Task: estimate the DFT (PBEsol) result for HfZrRuCo in F-43m.
Answer: density of states within about 0.2 eV of the Fermi level 0.639 states/eV per atom, mean Fermi velocity 3.826 10⁵ m/s, spin polarisation near the Fermi level 25.69 %, shear modulus (Hill average) 67.47 GPa, Young's modulus (Hill average) 179.8 GPa and elastic constant C11 273.4 GPa

Task: estimate the DFT (PBEsol) result for Ti6ZnBi2 in P-62m (at the lattice parameters of Zr6ZnBi2).
Answer: density of states within about 0.2 eV of the Fermi level 0.892 states/eV per atom

Task: estimate the v2-sregTM result for SrNiCuSi in P63mc (+1.6% uniaxial strain along [11-20], other dimensions held).
Answer: density of states within about 0.2 eV of the Fermi level 0.459 states/eV per atom

Q: What does BEEF-vdW give for TiRu2Ni in P4/mmm?
A: The density of states within about 0.2 eV of the Fermi level is 1.034 states/eV per atom, the mean Fermi velocity is 3.777 10⁵ m/s, the shear modulus (Hill average) is 99.45 GPa, the Young's modulus (Hill average) is 259.5 GPa, the elastic constant C11 is 320.5 GPa and the elastic constant C12 is 161.2 GPa.

Q: What does N12 give for ScAl2BP4 in Imm2?
A: The density of states within about 0.2 eV of the Fermi level is 0.238 states/eV per atom.

Q: What does OFR2 give for TaVGe in I4/mmm?
A: The density of states within about 0.2 eV of the Fermi level is 0.602 states/eV per atom.

Q: What does HSE06 hybrid DFT give for ScMg5 in Cm (P = 1 GPa)?
A: The density of states within about 0.2 eV of the Fermi level is 0.499 states/eV per atom.

Q: What does DFT (PBEsol) give for W2Mn3Co in R-3m?
A: The density of states within about 0.2 eV of the Fermi level is 1.049 states/eV per atom.

Task: estimate the DFT (PBEsol) result for CoAu5In2Bi2 in P3m1 (P = 1 GPa) (remark: doubtful).
Answer: density of states within about 0.2 eV of the Fermi level 0.476 states/eV per atom

Q: What does rev-vdW-DF2 give for TlGaSTe in P3m1 (+1% (0001) biaxial strain)?
A: The density of states within about 0.2 eV of the Fermi level is 0.130 states/eV per atom, the energy relative to the unstrained cell is 0.931 meV/atom and the mean in-plane stress, positive in tension is 0.584 GPa.

Q: What does r2SCAN-L give for WIr4 in I4/m?
A: The density of states within about 0.2 eV of the Fermi level is 0.850 states/eV per atom.

Task: estimate the DFT (PBEsol) result for Co5Ir in P4/mmm (-0.5% (001) biaxial strain).
Answer: density of states within about 0.2 eV of the Fermi level 1.294 states/eV per atom, spin polarisation near the Fermi level -40.74 %, largest spin moment on one atom 1.657 μB, energy relative to the unstrained cell 0.602 meV/atom and mean in-plane stress, positive in tension -1.649 GPa

Q: What does r2SCAN meta-GGA give for Ta2CoAg in Pmm2 (on the lattice of Mo2CoAg)?
A: The density of states within about 0.2 eV of the Fermi level is 0.919 states/eV per atom and the mean Fermi velocity is 3.012 10⁵ m/s.

Q: What does DFT (PBEsol) give for Sc6BC in P2/m (-0.8% (001) biaxial strain)?
A: The density of states within about 0.2 eV of the Fermi level is 1.146 states/eV per atom, the energy relative to the unstrained cell is 1.525 meV/atom and the mean in-plane stress, positive in tension is -1.338 GPa.

Q: What does r2SCAN meta-GGA give for TaPtTe4 in P2/m?
A: The density of states within about 0.2 eV of the Fermi level is 0.559 states/eV per atom.

Q: What does r2SCAN meta-GGA give for Ti3TaC2N2 in R-3m (+0.75% biaxial strain in the (10-10) plane)?
A: The density of states within about 0.2 eV of the Fermi level is 0.342 states/eV per atom.